Calculated properties

Task: estimate the GGA-PBEsol result for hexagonal Pd2Ge.
Answer: net moment 0.00 μB/atom